Simulation summary

interfacial Mn in the Cu(111)/Ta-TaN(0001) coincidence interface (Ta-terminated TaN, WC structure type), areal solute density 1/0.66 nm⁻², commensurate 4:3 surface cells, θ = 30°, ε(TaN) = -0.6%, -0.6% by r2SCAN meta-GGA (remark: this method missed its lab check; an idealized interface, with no sites tried inside the TaN; the host has moments that may be an artifact; the conductor would break within itself first) -> effect of solute on work of separation, per solute atom, Rice-Wang (positive = cohesion-enhancing, negative = embrittling), Cu-side fracture surface carrying the solute -0.10 eV, work of separation with solute minus that without, per area (solute on the Cu side of the fracture) -0.02 J m-2
Be (beryllium) (P63/mmc), brittle cleavage parallel to the (10-11) crystallographic plane, bulk interplanar distance at the cut d = 1.43 Å by r2SCAN meta-GGA -> decohesion energy without relaxation at a separation of 0.15 Å beyond the equilibrium interplanar spacing 0.150 J m-2, decohesion energy without relaxation at a separation of 0.3 Å beyond the equilibrium interplanar spacing 0.521 J m-2, decohesion energy without relaxation at a separation of 0.45 Å beyond the equilibrium interplanar spacing 1.018 J m-2, decohesion energy without relaxation at a separation of 0.6 Å beyond the equilibrium interplanar spacing 1.569 J m-2, decohesion energy without relaxation at a separation of 0.8 Å beyond the equilibrium interplanar spacing 2.310 J m-2, decohesion energy without relaxation at a separation of 1.05 Å beyond the equilibrium interplanar spacing 3.017 J m-2
a-GaZnO (Ga:Zn = 1:5), O atom (bonded to 1 Ga and 2 Zn; 3.12 Å from the defect) at interstitial H (charge -1; as a hydroxyl; nearest metals Zn at 2.5 Å, Zn at 2.6 Å, Zn at 2.7 Å, Zn at 3.0 Å and Zn at 3.0 Å) by r2SCAN meta-GGA (remark: such values missed their lab check; a learned potential made the glass; it may ionize in a larger cell; metals trap two of the electrons, and in HSE06 such forms are almost never as stable as charge +1) -> ¹⁷O NMR quadrupolar coupling parameter C_Q 3.92 MHz, quadrupolar asymmetry parameter η_Q 0.76
the reaction SiH3Br* → SiH2Br* + H* on Mo(110) by harmonic transition-state theory on RPBE//rev-vdW-DF2 (remark: it probably has a faster way to split; no saddle was found on the path) -> log10 k_fwd (s⁻¹) at 200 °C 13.0, log10 k_fwd (s⁻¹) at 300 °C 13.1, log10 k_fwd (s⁻¹) at 400 °C 13.1, common logarithm of the rate constant of the back reaction in s⁻¹ per site, at 300 °C and unit coverages 9.6, log10 of the reactive sticking probability at 300 °C 0.0